Ar diffusion along the coincidence interface of Rh(111) with Al-terminated α-Al$_2$O$_3$(0001) (3:1 coincidence cell, rotation angle 30°, Al$_2$O$_3$ strained by -2.2% and -2.2%) was studied in DFT (PBEsol) (remark: the same calculation in r2SCAN missed its lab check; an idealized interface; the cell's two interfaces act on each other across the thin layer), where its energy difference between substitutional Ar and the most stable state of Ar there equals 1.19 eV and its relative energy of the substitutional Ar–vacancy pair on Rh sites, referenced to the most stable Ar state there equals 0.00 eV.